First-principles data

| Formula | Case | Method | Einstein wavenumber ν̃_E in the stiffest direction with the remaining atoms held fixed [cm-1] |
|---|---|---|---|
| α-quartz SiO2 | P_Si–Zr_Si, charge +1, C1 symmetry, atom: the defect's P, with 4 O as neighbours | PBEsol at r2SCAN's lattice | 773 |
| 4H-SiC | N_C–V_Si, 4H polytype, charge -1, Cs symmetry, atom: the defect's N, with 3 Si as neighbours | HSE06 at r2SCAN's lattice | 773 |